PBE+U gives NbTiCr2O8 (Imm2, orthorhombic) an E_f of -2.70 eV per atom.
hybrid DFT (HSE06) predicts that AgTaO3 (Pnma) has an E_f of -2.09 eV per atom.
rev-vdW-DF2 predicts that NH3Br (Cm, monoclinic) has an E_f of -0.30 eV per atom. Experiment gives N2H5Br(HBr) (solid) a formation enthalpy of -64.8 kcal/mol (298 K).
DFT (r2SCAN) predicts that Na4GeO4 (P-421c) has an E_f of -1.83 eV per atom.
DFT (PBEsol) predicts that antiperovskite SnCo3C (Pm-3m, cubic) has an E_f of -0.06 eV per atom.
DFT (r2SCAN) gives BiTlF6 (R-3, rhombohedral) an E_f of -2.09 eV per atom.
DFT (r2SCAN) predicts that SnSmCs (P4/nmm, tetragonal) has an E_f of -0.51 eV per atom.
DFT (r2SCAN) gives W3ReB2 (Fmm2) an E_f of -0.26 eV per atom.
PBE0 gives cubic perovskite PbCsF3 an E_f of -2.57 eV per atom.
r²SCAN+D4 predicts that P4OS4 (P21, monoclinic) has an E_f of -0.44 eV per atom.
HSE06+D3 gives ZrGeBr6 (R-3, rhombohedral) an E_f of -1.13 eV per atom.
r²SCAN+rVV10 gives BeNiMn2 (Pmma, orthorhombic) an E_f of -0.11 eV per atom.
DFT (r2SCAN) predicts that CuLi2Si (F-43m, cubic) has an E_f of -0.28 eV per atom.
DFT (r2SCAN) predicts that TaNiIr2 (P4/mmm) has an E_f of -0.57 eV per atom.
DFT (PBE) predicts that Ru2MnNb (Fm-3m, cubic) has an E_f of -0.15 eV per atom.
r²SCAN+U gives Fe3Ni2F12 (P2, monoclinic) an E_f of -2.44 eV per atom.
r²SCAN+U gives MnCoKF7 (P-1, triclinic) an E_f of -2.63 eV per atom.
r²SCANh gives GaPbLiF6 (P312, trigonal) an E_f of -2.91 eV per atom.
DFT (PBE) predicts that cubic WCaBa2O6 has an E_f of -2.81 eV per atom.
DFT (r2SCAN) predicts that Pt2NpSi2 (P4/nmm, tetragonal) has an E_f of -1.02 eV per atom.
r²SCAN+rVV10 predicts that Bi2CdSr (I4/mmm, tetragonal) has an E_f of -0.59 eV per atom.
DFT (r2SCAN) gives LiLaC2N4 (P21/m, monoclinic) an E_f of -0.88 eV per atom.
DFT (r2SCAN) predicts that NbHfLuO6 (P1, triclinic) has an E_f of -3.50 eV per atom.
DFT (r2SCAN) predicts that RuNpB4 (Pbam, orthorhombic) has an E_f of -0.60 eV per atom.